Calculated properties

crystal & space group & case & functional & remark & result \\
\hline
gas-phase dissociative electron attachment e⁻ + CuCl(PMe3) → Cu(PMe3) + Cl⁻ & - & - & CCSD(T)//ωB97X-D3(BJ) & not checked against measurements & minimum energy thermochemically required for the reaction at 0 K 1.73 eV \\
aqueous conversion of [Y(C2H3O2)(OH)(H2O)5]⁺ (distorted dodecahedral, singlet, ligand bound by 2 carboxyl O) to [Y(C2H3O2)(OH)(H2O)4]⁺ (pentagonal bipyramidal, singlet, ligand bound by 2 carboxyl O) & - & balanced by liquid water; ligand, in any protonation state: acetate & PBE0-D3(BJ)/SMD//B3LYP-D4 with no outer waters & not checked against measurements & standard-state Gibbs free energy change (25 °C) -10.5 kJ mol⁻¹ \\
a-In–Ga–Zn–O with cation ratio In:Ga:Zn = 4:1:1 & - & In atom (with a share of the trapped electrons; neighbours O at 2.10, 2.13, 2.30 and 2.34 Å; nearest metal In at 3.08 Å; 1.76 Å from the defect) at an O vacancy (charge 0; the missing O was bonded to 4 In; nearest metals In at 1.8 Å, In at 2.0 Å, In at 2.4 Å, In at 2.7 Å and In at 3.6 Å) & r2SCAN ΔSCF & not checked against measurements; a learned potential made the glass; it may ionize in a larger cell & In 3d BE shift vs. mean In BE of the defect-free film -0.54 eV \\
melt-quenched Ti$_{3}$SiN$_{4}$ film of about 10 Å thickness between two fcc Ir(111) crystals & - & lowest-energy of 3 small samples, listed bottom to top, close-packed rows parallel, both leads aligned & DFT-r2SCAN & a learned potential made the glass; the film has at least partly crystallized & Q$_{Bader}$/A of the lower Ir -7.0 e/nm²; net Bader charge per unit area of the Ti$_{3}$SiN$_{4}$ 13.1 e/nm²; Bader charge transfer per unit area, top Ir (positive when this Ir donates electrons) -6.1 e/nm² \\
uncoated rutile-phase SnO$_{2}$(110) & - & ordered monolayer of the carboxylic acid C13H26O2 (R-COOH → RCOO* + H*, R = dodecyl, H* on a surface anion), surface density 4.66 molecules per nm², 2 in each cell & optB88-vdW on rev-vdW-DF2 geometries & not checked against measurements; sensitive to the slab's thickness; not every molecule is bonded to the surface; protons moved, so the layer isn't quite the equation's product & average reaction energy per adsorbate (uncoated surface and gas as reference, negative = favourable) -3.27 eV \\
α-Al$_{2}$O$_{3}$ & - & pair made of Mg replacing Al and Cl replacing O (Mg$_{Al}$–Cl$_{O}$), charge 0, atom: Mg with 5 O at 1.87 to 2.21 Å and 1 Cl at 2.29 Å, part of the defect & DFT-r2SCAN & - & ground-state Bader charge of Mg 1.65 e \\
the reaction CH3CH2I* → C2H5* + I* on Rh(111) precovered with 1.9 (Cp) per nm² & - & 1.57 nm² cell & harmonic transition-state theory on rev-vdW-DF2 & this method missed its lab check on clean surfaces' barriers; any barrier to entering the layer is left out & log10(s$_{r}$) at 300 °C, with s$_{r}$ the reactive sticking coefficient without blocking by the layer 0.0 \\
gaseous Mo(CO)6 & - & name: hexacarbonylmolybdenum & G0W0@ωB97X-D3(BJ)//ωB97X-D3(BJ) & not checked against measurements & binding energy of occupied level 1 counted down from the HOMO, degenerate levels counted once 8.3 eV; binding energy of occupied level 2 counted down from the HOMO, degenerate levels counted once 13.9 eV; binding energy of occupied level 3 counted down from the HOMO, degenerate levels counted once 15.5 eV; binding energy of occupied level 4 counted down from the HOMO, degenerate levels counted once 15.8 eV; binding energy of occupied level 5 counted down from the HOMO, degenerate levels counted once 16.1 eV; binding energy of occupied level 6 counted down from the HOMO, degenerate levels counted once 16.5 eV \\
fully passivated Ge(100)-2×1 with one OH on each dimer atom along one side of the row and one H on each along the other & - & band of the bend of OH bonded to Ge (4 modes per cell) at the reacting site before the step O-H* + SiMe3(NMe2) → O-SiMe3* + HNMe2, supercell cross-section 1.3 nm² & r2SCAN+rVV10 & not checked against measurements & infrared band strength per cell for out-of-plane polarisation 140 km/mol \\
amorphous Ga-Zn-O with Ga:Zn = 1:5 & - & Ga atom (bonded to 4 O; 3.10 Å from the defect) at interstitial H (charge +1; as a hydroxyl; nearest metals Zn at 2.4 Å, Zn at 2.6 Å, Zn at 3.1 Å, Ga at 3.1 Å and Zn at 3.1 Å) & LAK on r2SCAN geometries & such values missed their lab check; a learned potential made the glass & nuclear quadrupole coupling constant C_Q of ⁷¹Ga 16.7 MHz \\
Ti(OiPr)4 adsorbed on chlorinated monoclinic HfO2(-111), with 2.3 terminal Cl and 6.9 bridging Cl per nm² & - & intact molecule, surface coverage 0.57 nm^-2 & r2SCAN+rVV10 & - & deformation energy of the surface 0.02 eV; adsorbate distortion energy 0.06 eV; adsorbate-surface interaction energy relative to the deformed fragments -1.05 eV; E$_{c}$^nl contribution to E$_{ads}$ -0.75 eV \\
α-Si$_{3}$N$_{4}$ & - & Y replacing Si (Y$_{Si}$), Wyckoff position 6c, coordinated by 4 N at an average distance of 1.74 Å & DD-RSH-CAM & the carriers may be the host's own; a charge may not be stable; this method missed its lab check & lowest stable charge state -5 e \\
4H-SiC & P63mc & Cd on Si's site, 4H polytype, charge 0, spin 1, on the hexagonal site of Si, about Cs symmetry, nucleus: Si with 4 C at 1.85 to 1.89 Å, 1.85 Å from the atom with the most spin, mean of 2 alike & DD-PBE0 on HSE06 geometries & - & ∫(ρ↑ − ρ↓) dV over the atom's Voronoi cell 0.010 electrons \\
monoclinic ZrO$_{2}$ & - & C replacing O (C$_{O}$), O site surrounded by 3 Zr atoms averaging 2.09 Å away, m$_{tot}$(q = +4) = 0 μB, m$_{tot}$(q = +3) = 1 μB & DFT-r2SCAN & it has rearranged away from the named sites; from an extrapolated curve; such barriers missed their lab check, and real ones can be far lower & classical electron-capture energy barrier from the crossing of the configuration-coordinate curves, initial charge +4 0.48 eV \\
reactant complex of the gas-phase abstraction Rh(Me-amd)(CO)2 + Cl → Rh(CH3NC(CH3)NCH2)(CO)2 + HCl & - & doublet; Me-amd: N,N'-dimethylacetamidinate & PW6B95-D3(BJ)//ωB97X-D3(BJ) & not checked against measurements & 298 K enthalpy referenced to the isolated reactants -176.9 kJ mol⁻¹ \\
*HCOOH → *HCOO + *H on Ru(0001) predosed with oxygen to 9.8 atoms nm⁻² & - & cell cross-section 1.02 nm^2 & r2SCAN+rVV10//rev-vdW-DF2 & the same calculation in rev-vdW-DF2 missed its lab check on clean surfaces' barriers; any barrier to entering the layer is left out & E$_{a}$,app (from the gas-phase reactant) -0.38 eV \\